Compound & Case & Method & Remark & Harmonic frequency [cm⁻¹] & Harmonic wavenumber ν̃ of the deuterated analogue (D instead of H) [cm⁻¹] \\
\hline
hydroxylated (101) face of α-cristobalite SiO2 with 4.9 OH nm⁻² present as single silanols & band of the symmetric Si-N stretch of N bonded to two C and Si (mixed with the Si-C stretch of CH3 bonded to Si; symmetric N-C stretch of CH3 bonded to N; one mode per cell) at the reacting site after the step O-H* + SiMe2(NMe2)2 → O-SiMe(NMe2)2* + CH4, slab model with a cell area of 1.6 nm² & r2SCAN+rVV10 & such values missed their lab check in r2SCAN+rVV10; the product may have lower forms; less sure, as it couples to atoms that were held & 577 & 521 \\